First-principles data

(0001) V2CAs MAX phase surface | r²SCAN | surface formation energy: 1.52 J m-2